SrAl3Si (I4mm, #107) by DFT-PBEsol (remark: doubtful) → DOS within ~0.2 eV of EF 0.368 states/eV per atom
TiTa2Pt (Ama2, #40) by r2SCAN+SOC → DOS within ~0.2 eV of EF 0.481 states/eV per atom